According to r²SCAN, Al substituting for Ge in Sc8Ge3BiTe4 [R-3m] (1 in 6) has an a of 8.146 angstrom, a lattice constant c of 20.28 angstrom, a mean dopant–neighbour distance over the 6 closest atoms of 2.825 angstrom and a lattice volume change on a per-atom basis of 0.550 %. At the HSE06 level, InGa3AlP3As2 [C222] shows an average distance from Ga to its 4 nearest neighbors of 2.408 angstrom.